DFT results

r2SCAN+rVV10 run on adsorbate-free amorphous Al₂O₃, ligand transfer O* + MoF6 → O-MoF5* + F*, which hands F to a top Al atom (originally bonded to 3 O), 1.11 nm² cell (remark: one patch of a glass that a learned potential made) finished: new fluorine–aluminum bond length in the product = 1.65 angstrom, new molybdenum–oxygen bond length in the product = 1.80 angstrom
harmonic transition-state theory on rev-vdW-DF2 run on surface reaction Si₃H₈* → SiH₃SiH₂SiH₂* + H* on silicon-terminated Mo₃Si(110) precovered with 3.7 N(CH₃)₂/nm², 1.35 nm² cell (remark: this method missed its lab check on clean surfaces' barriers; the layer rearranges into a higher form than its reference, and a lower one may exist; an adsorbate has partly split; the search may have missed a lower arrangement of the layer) finished: lg(k_fwd/s⁻¹) at 200 °C = 10.1, lg(k_fwd/s⁻¹) at 300 °C = 10.5, lg(k_fwd/s⁻¹) at 400 °C = 10.8
HSE run on monoclinic HfO₂, Nb atom occupying a Hf lattice site neighboring a S atom occupying an O lattice site, in its lowest form at each charge (remark: the supercell may bias an open shell's anisotropy; not checked against measurements) finished: dΔE_f/dε for (001) in-plane biaxial strain (positive in tension), q = -1, ε_F = 0 at the VBM = -311 meV/%, formation energy change per unit tensile strain under [100] uniaxial stress, q = -1, E_F at the valence band maximum = -65 meV/%
HSE06 on r2SCAN geometries run on amorphous In-Ga-Zn-O (In:Ga:Zn = 1:1:4), Zn atom (bonded to 4 O; 2.48 Å from the defect) (the higher in coupling of 2 such) at interstitial H (charge -1; as a hydroxyl; nearest metals Zn at 2.5 Å, Zn at 2.5 Å, Zn at 2.5 Å, Zn at 2.8 Å and Ga at 3.2 Å) (remark: such values missed their lab check; a learned potential made the glass; it may ionize in a larger cell; metals trap two of the electrons, and in HSE06 such forms are almost never as stable as charge +1) finished: ⁶⁷Zn quadrupole coupling constant (C_Q) = 20.2 MHz
r2SCAN with half a core hole run on amorphous In-Ga-Zn oxide (In:Ga:Zn = 2:1:3), O atom (neighbours Zn at 1.93 Å (which has 4 O), Zn at 1.93 Å (4 O), Zn at 1.93 Å (4 O)), defect-free, quenched sample 2, 1 eV broadening, energy scale calibrated to ZnO's measured peak (remark: such values missed their lab check; a learned potential made the glass) finished: onset energy of the oxygen K-edge NEXAFS spectrum at the 0.25 Mb level = 531.42 eV, centroid energy of the O K-edge absorption spectrum between 528 and 548 eV = 538.54 eV, O K-edge XAS peak position (only peak) = 536.8 eV
HSE06 on r2SCAN geometries run on amorphous ternary oxide containing gallium and zinc in a mole ratio of 5 to 1, O atom (bonded to 3 Ga; 3.54 Å from the defect) at interstitial H (charge -1; as a hydroxyl; nearest metals Ga at 2.3 Å, Ga at 2.4 Å, Ga at 2.4 Å, Zn at 2.7 Å and Ga at 3.1 Å) (remark: such values missed their lab check; a learned potential made the glass; metals trap two of the electrons; includes a lasting rearrangement of the glass) finished: C_Q (e²qQ/h) of ¹⁷O = 4.73 MHz
DFT-LDA run on Ca-doped wurtzite ZnS with Ca on 33.3% of cation sites, stress-free, one quasi-random Zn32Ca16S48 cell, single domain (remark: not checked against measurements) finished: piezoelectric modulus e33 = 0.99 C/m², piezoelectric modulus e31 = -0.23 C/m², piezoelectric modulus e15 = -0.25 C/m², clamped-film piezoelectric coefficient e31,f = -0.63 C/m²
HISS run on oxygen vacancy in amorphous indium–aluminum oxide (In:Al atomic ratio 2:1), Fermi level at the conduction band minimum, against ½O2 (remark: a learned potential made the glass; not checked against measurements; some of its traps are shallow in r2SCAN, and may ionise in a larger cell) finished: formation energy standard deviation among defect sites, charge 0 = 0.62 eV